Calculated properties

Within r²SCAN, a neutral K vacancy in RbKAlF5 (Pmmm) (32-atom cell) is found to have a net spin magnetisation per cell of 1 μ_B and a maximum atom-resolved spin moment of 0.066 μ_B.

Within AM05, the P_S defect (site 1 of 3) in Cd2Zn4S3Se3 (P3m1, No. 156) (1-in-12 replacement) (remark: doubtful) is found to have a net spin magnetisation per cell of 0.000 μ_B and a maximum atom-resolved spin moment of 0.000 μ_B.

Within r2SCAN+SOC, a (001)-oriented HfAs surface (Cmcm, No. 63) (4.4 Å thick) is found to have an E_vac − E_VBM of 4.17 eV.

Within r²SCAN, a (001)-oriented Ir2Co surface (I4/mmm, No. 139) (10.9 Å thick) is found to have an average nearest-neighbor distance of 2.577 Å, a distance between the top and bottom atomic planes of the slab of 8.997 Å and a smallest interatomic separation of 2.533 Å.